Simulation summary

orthorhombic gallium tantalate [Cmc2_1], (010) in-plane biaxial strain of -2%
functional: DFT-PBE
E(ε) − E(0): 6.318 meV atom⁻¹
direction-averaged in-plane stress σip (positive for tension): -3.821 GPa

orthorhombic CdZnF4 (cadmium zinc fluoride) [Cmmm], under uniaxial strain of -2% in the [100] direction
functional: PET-OMAD-S+D3(BJ) (machine-learned potential)
E(ε) − E(0): 1.775 meV atom⁻¹
uniaxial stress σ (positive in tension): -2.131 GPa

TaSiC2 [P3m1], +1% biaxial strain in the (10-10) plane
functional: SevenNet-l3i5 (machine-learned potential)
E(ε) − E(0): 2.485 meV atom⁻¹
direction-averaged in-plane stress σip (positive for tension): 3.195 GPa

ferroelectric orthorhombic hafnium oxide, (001) in-plane biaxial strain of +2.4%
functional: SevenNet-l3i5 (machine-learned potential)
E(ε) − E(0): 15.94 meV atom⁻¹
direction-averaged in-plane stress σip (positive for tension): 8.324 GPa

PtS [P42/mmc], +1.5% biaxial strain in the (100) plane
functional: MACE-MPA-0 (machine-learned potential)
E(ε) − E(0): 6.255 meV atom⁻¹
direction-averaged in-plane stress σip (positive for tension): 3.443 GPa

monoclinic Zn2Al5 intermetallic [C2/m], +3% biaxial strain in (001), no Poisson relaxation
functional: DFT-r2SCAN
remark: doubtful
E(ε) − E(0): 16.49 meV atom⁻¹

Ga3Al2InN3P3 [P31m], +3% biaxial strain in the (11-20) plane, other dimensions held
functional: PET-MAD-S 1.6 (machine-learned potential)
E(ε) − E(0): 23.74 meV atom⁻¹
direction-averaged in-plane stress σip (positive for tension): 7.404 GPa

NaLiTaNbO6 [R3], +2% biaxial strain in the (10-10) plane
functional: DFT-PBE
E(ε) − E(0): 5.411 meV atom⁻¹
direction-averaged in-plane stress σip (positive for tension): 3.771 GPa

tetragonal Li2MgZrO4 (lithium magnesium zirconium oxide) [I-4m2], +1.6% strain along [001], no Poisson relaxation
functional: rigid-ion Morse (force field)
E(ε) − E(0): 0.788 meV atom⁻¹
uniaxial stress σ (positive in tension): 1.531 GPa

monoclinic silica [C2/c], (001) in-plane biaxial strain of -1.5%
functional: non-SCC DFTB (tight binding)
E(ε) − E(0): 1.412 meV atom⁻¹
direction-averaged in-plane stress σip (positive for tension): -1.078 GPa

Hf3NbO8 [Amm2], +0.75% biaxial strain in the (001) plane
functional: WC
E(ε) − E(0): 2.151 meV atom⁻¹
direction-averaged in-plane stress σip (positive for tension): 4.479 GPa

trigonal Sn3TiS5Se3 [P3m1], under uniaxial strain of +2.4% in the [1-100] direction
functional: PBE+D3(BJ)
remark: doubtful: the cells may differ in a second way, such as a distortion that only some of them made, so their differences needn't come from the stated change
E(ε) − E(0): 4.046 meV atom⁻¹